Computed values

## calcium tungstate (I4<sub>1</sub>/a), +1.12% [110]/[001] shear strain
GGA-PBEsol results
strain energy per atom: 0.147 meV atom⁻¹
shear stress: 0.327 GPa